LDA gives neutral $\mathrm{V_{Sb}}$ in antimony selenide bromide (Pnma) (24-atom cell, chemical potentials of the pure elements) (remark: doubtful: it includes the strain energy of another functional's geometry) an E$_f$ of 2.44 eV.

PBEsol predicts that the (11$\bar{2}$0) Mg$_2$CdZnO$_4$ surface (R$\bar{3}$m) (film 7.7 angstroms in thickness) has a calculated band gap E$_g$ of 0.51 eV.

r2SCAN predicts that $\mathrm{O_{F}}$ in rock salt lithium fluoride (on 1 of 27 sublattice sites) has a calculated largest energy gap near the Fermi level of 8.382 eV and a calculated energy of the lowest unoccupied state relative to the highest occupied state of 0.000 eV. In experiments on undoped LiF (rock salt, Fm-3m), the band gap is 13.7 eV (mostly low-temperature values).

r2SCAN+D3(BJ) gives the (001) surface of rock-salt RbCl (Fm-3m) (6.5 Å film) a valence band maximum below the vacuum level of 6.33 eV.

vdW-DF-cx gives the (11$\bar{2}$0) CoCu surface (P$\bar{6}$m2) (film 3.7 angstroms in thickness) (remark: doubtful: it includes the strain energy of another functional's geometry) a specific surface energy of 2.65 J m⁻².

PBEsol predicts that Nb2Cr2CN (P21/m) has a mean atomic volume of 11.1 Å^3/atom.

HSEsol predicts that a sheet of 1T-SnSe2 (P-3m1) (3 layers) has a valence band maximum below the vacuum level of 6.48 eV.

AM05 predicts that the (101) surface of KInTe2 (I4/mcm) (8.5 Å film) has a specific surface energy of 0.33 J m⁻².

PET-OMat-S (machine-learned potential) predicts that TaNb$_5$W$_6$ (Cm) has a heat of formation of -0.03 eV per atom.

r2SCAN predicts that Ba$_4$Ge$_2$Se$_4$Te$_3$S (Pm) has an avg. NN distance (Te) of 2.580 Å and an avg. NN distance (S) of 2.206 Å.

PBE gives an isolated sheet of As$_4$Se$_5$S a heat of formation of -0.11 eV per atom.

PET-OMAD-S (machine-learned potential) gives the (110) surface of InAlGaAs3 (C2221) (5.5 Å film) a specific surface energy of 0.89 J m⁻².